Crystal  Space group  Theory  DOS within ~0.2 eV of EF [states/eV per atom]
In3AlN2As2  Cm  DFT-r2SCAN  0.120